Cu₆ZrWS₈ [No. 216] | r2SCAN meta-GGA | maximum polar-mode LO frequency ωLO: 431 cm-1
LaCrSbO6 [Cc] | r2SCAN+U and HSE06 | maximum polar-mode LO frequency ωLO: 743 cm-1
Ba₄PdTaO₈ [No. 65] | r2SCAN and HSE06 | maximum polar-mode LO frequency ωLO: 661 cm-1
AgCu₃In₄Te₈ [No. 1] | r2SCAN and r2SCAN+rVV10 | maximum polar-mode LO frequency ωLO: 181 cm-1
K₂SnAs₂S₆ [No. 147] | r2SCAN and r2SCAN+rVV10 | maximum polar-mode LO frequency ωLO: 405 cm-1
CuCoTeO6 [Pc] | r2SCAN+U and HSE06 | maximum polar-mode LO frequency ωLO: 759 cm-1
pyrite-type MgSe₂ | r2SCAN meta-GGA | maximum polar-mode LO frequency ωLO: 296 cm-1
AgInS₂ [No. 166] | r2SCAN meta-GGA | maximum polar-mode LO frequency ωLO: 280 cm-1
Gd2TiO5 [P21/c] | r2SCAN and HSE06 | maximum polar-mode LO frequency ωLO: 856 cm-1
thortveitite (Sc₂Si₂O₇) [No. 12] | r2SCAN meta-GGA | maximum polar-mode LO frequency ωLO: 1226 cm-1
K₃BiAs₆Se₁₂ [No. 147] | r2SCAN and r2SCAN+rVV10 | maximum polar-mode LO frequency ωLO: 286 cm-1
FeInAlF6 [C2] | r2SCAN+U and HSE06 | maximum polar-mode LO frequency ωLO: 644 cm-1